## bare RuAl(110), surface Ru atom (bonded to 6 Al and 4 Ru, and to C and Ga of the adsorbate; 0.2 Å above the adsorbate-free surface's top heavy atom) beside intact adsorbed GaEt3, coverage 1.00 per nm²
RPBE ΔSCF on r2SCAN+rVV10 geometries results
remark: its lab check passed, but had no case like this; partly dissociated, with a bond stretched by over 18%; at best metastable, as a reacted form is lower
Ru 3d5/2 chemical shift referenced to the substrate's own Ru 3d5/2 line: 0.24 eV